Simulation summary

| Formula | Space group | Method | Heat of formation [eV per atom] |
|---|---|---|---|
| ScPaS4 | R-3m | r²SCANh | -1.9 |
| NaInTe2 | Ibam, #72 | r²SCAN+rVV10 | -0.7 |
| Mg2ZnO3 | P-3m1 | r2SCAN | -2.5 |
| Co2CuGe2 | Pnma, #62 | r2SCAN | 0.0 |
| YMgCu4 | F-43m, #216 | r2SCAN | -0.2 |
| SrSn3Te4 | Pm-3m, #221 | r²SCAN+rVV10 | -0.7 |
| NiV3O8 | P1 | r²SCAN+U | -2.1 |
| Rb2LaNb2O7 | Cmcm, #63 | r2SCAN | -2.9 |
| BiCu3Se4 | R3m, #160 | HSE06 | -0.2 |
| YMn6Ge6 | P6/mmm | r2SCAN | -0.3 |
| Sr2CaSi2N2 | P21/m, #11 | r2SCAN | -0.9 |
| Sm4IrTl | F-43m | r2SCAN | -0.6 |